## 2H-AlP, (10-10) surface, 16.6 Å thick film
PET-OMAD-S+D3(BJ) (machine-learned potential) results
surface formation energy: 1.17 J m⁻²

## CaB<sub>6</sub> (space group Pm-3m), (1 1 0) surface, 11.7 Å thick film
DFT-LDA results
remark: doubtful: it includes the strain energy of another functional's geometry
surface formation energy: 3.22 J m⁻²